{"compound": "GaNiRhMn", "space_group": "No. 47", "method": "PBEsol+DMFT", "maximum long-time d-shell magnetic moment in the paramagnetic phase [μ_B]": 3.705, "largest instantaneous d-shell magnetic moment [μ_B]": 3.835}
{"compound": "Ni2TiZrGe4", "space_group": "No. 99", "method": "PBEsol+DMFT", "maximum long-time d-shell magnetic moment in the paramagnetic phase [μ_B]": 0.146, "largest instantaneous d-shell magnetic moment [μ_B]": 1.625, "quasiparticle mass renormalisation": 1.230}
{"compound": "FeCo4Ga", "space_group": "C2/m", "method": "PBEsol+DMFT", "maximum long-time d-shell magnetic moment in the paramagnetic phase [μ_B]": 2.310, "largest instantaneous d-shell magnetic moment [μ_B]": 2.609}
{"compound": "Al5NiAgBa", "space_group": "No. 44", "method": "PBEsol+DMFT", "maximum long-time d-shell magnetic moment in the paramagnetic phase [μ_B]": 0.018, "largest instantaneous d-shell magnetic moment [μ_B]": 0.943, "quasiparticle mass renormalisation": 1.034}
{"compound": "MoS2", "space_group": "No. 187", "system": "(0001) in-plane biaxial strain of +1.5%", "method": "PBEsol+DMFT", "maximum long-time d-shell magnetic moment in the paramagnetic phase [μ_B]": 0.047, "largest instantaneous d-shell magnetic moment [μ_B]": 1.725}
{"compound": "Al2Co3", "space_group": "No. 166", "system": "under uniaxial strain of +1.6% in the [0001] direction", "method": "PBEsol+DMFT", "maximum long-time d-shell magnetic moment in the paramagnetic phase [μ_B]": 0.551, "largest instantaneous d-shell magnetic moment [μ_B]": 1.480, "quasiparticle mass renormalisation": 1.947}
{"compound": "AlNi6Mo5", "space_group": "No. 71", "system": "in the Fe5Ni6Al lattice", "method": "PBEsol+DMFT", "maximum long-time d-shell magnetic moment in the paramagnetic phase [μ_B]": 0.135, "largest instantaneous d-shell magnetic moment [μ_B]": 1.727, "quasiparticle mass renormalisation": 1.219}
{"compound": "SnCoNi2", "space_group": "No. 216", "method": "PBEsol+DMFT", "maximum long-time d-shell magnetic moment in the paramagnetic phase [μ_B]": 0.660, "largest instantaneous d-shell magnetic moment [μ_B]": 1.488, "quasiparticle mass renormalisation": 2.089}
{"compound": "RhAuO2", "space_group": "No. 166", "system": "[1-100]–[0001] shear strain: +5.4%", "method": "PBEsol+DMFT", "maximum long-time d-shell magnetic moment in the paramagnetic phase [μ_B]": 0.000, "largest instantaneous d-shell magnetic moment [μ_B]": 1.009}
{"compound": "CoRhCaP2", "space_group": "No. 119", "method": "PBEsol+DMFT", "maximum long-time d-shell magnetic moment in the paramagnetic phase [μ_B]": 0.460, "largest instantaneous d-shell magnetic moment [μ_B]": 1.428, "quasiparticle mass renormalisation": 1.609}
{"compound": "Al2CoIr2FeZr2", "space_group": "No. 115", "system": "under uniaxial strain of +1% in the [001] direction", "method": "PBEsol+DMFT", "maximum long-time d-shell magnetic moment in the paramagnetic phase [μ_B]": 0.611, "largest instantaneous d-shell magnetic moment [μ_B]": 1.702, "quasiparticle mass renormalisation": 1.882}
{"compound": "FeGe2", "space_group": "No. 140", "system": "uniaxial [001] strain of +1.5%, laterally clamped", "method": "PBEsol+DMFT", "maximum long-time d-shell magnetic moment in the paramagnetic phase [μ_B]": 0.924, "largest instantaneous d-shell magnetic moment [μ_B]": 1.904, "quasiparticle mass renormalisation": 2.533}
{"compound": "ZnPd2Y", "space_group": "No. 51", "method": "PBEsol+DMFT", "maximum long-time d-shell magnetic moment in the paramagnetic phase [μ_B]": 0.012, "largest instantaneous d-shell magnetic moment [μ_B]": 0.638, "quasiparticle mass renormalisation": 1.003}
{"compound": "PdCo5Fe", "space_group": "No. 160", "method": "PBEsol+DMFT", "maximum long-time d-shell magnetic moment in the paramagnetic phase [μ_B]": 1.617, "largest instantaneous d-shell magnetic moment [μ_B]": 2.319, "quasiparticle mass renormalisation": 2.514}
{"compound": "IrMnZr", "space_group": "No. 74", "system": "(001) in-plane biaxial strain of +1.5%", "method": "PBEsol+DMFT", "maximum long-time d-shell magnetic moment in the paramagnetic phase [μ_B]": 2.043, "largest instantaneous d-shell magnetic moment [μ_B]": 2.736}
{"compound": "VS2", "space_group": "P-6m2", "method": "PBEsol+DMFT", "maximum long-time d-shell magnetic moment in the paramagnetic phase [μ_B]": 0.475, "largest instantaneous d-shell magnetic moment [μ_B]": 1.804, "quasiparticle mass renormalisation": 1.488}
{"compound": "Cu2La2Se5", "space_group": "No. 84", "method": "PBEsol+DMFT", "maximum long-time d-shell magnetic moment in the paramagnetic phase [μ_B]": 0.011, "largest instantaneous d-shell magnetic moment [μ_B]": 0.301, "quasiparticle mass renormalisation": 1.001}
{"compound": "NiScO3", "space_group": "No. 167", "method": "PBEsol+DMFT", "maximum long-time d-shell magnetic moment in the paramagnetic phase [μ_B]": 0.636, "largest instantaneous d-shell magnetic moment [μ_B]": 1.366, "quasiparticle mass renormalisation": 2.712}
{"compound": "CrAlF6", "space_group": "Fm-3m", "method": "PBEsol+DMFT", "maximum long-time d-shell magnetic moment in the paramagnetic phase [μ_B]": 2.939, "largest instantaneous d-shell magnetic moment [μ_B]": 3.019}
{"compound": "NiZrGe", "space_group": "No. 62", "system": "under uniaxial strain of +3% in the [100] direction", "method": "PBEsol+DMFT", "maximum long-time d-shell magnetic moment in the paramagnetic phase [μ_B]": 0.029, "largest instantaneous d-shell magnetic moment [μ_B]": 1.014, "quasiparticle mass renormalisation": 1.166}
{"compound": "AlAu6Pd", "space_group": "No. 123", "method": "PBEsol+DMFT", "maximum long-time d-shell magnetic moment in the paramagnetic phase [μ_B]": 0.008, "largest instantaneous d-shell magnetic moment [μ_B]": 0.594, "quasiparticle mass renormalisation": 1.004}
{"compound": "NbRuBa2O6", "space_group": "No. 123", "system": "P4/mmm chemical order, 33% hetero-pairs", "method": "PBEsol+DMFT", "maximum long-time d-shell magnetic moment in the paramagnetic phase [μ_B]": 0.551, "largest instantaneous d-shell magnetic moment [μ_B]": 1.368, "quasiparticle mass renormalisation": 1.749}
{"compound": "Cs2PdH6", "space_group": "Fm-3m", "method": "PBEsol+DMFT", "maximum long-time d-shell magnetic moment in the paramagnetic phase [μ_B]": 0.020, "largest instantaneous d-shell magnetic moment [μ_B]": 0.831}
{"compound": "MnTl2F5", "space_group": "No. 123", "method": "PBEsol+DMFT", "maximum long-time d-shell magnetic moment in the paramagnetic phase [μ_B]": 3.912, "largest instantaneous d-shell magnetic moment [μ_B]": 3.963}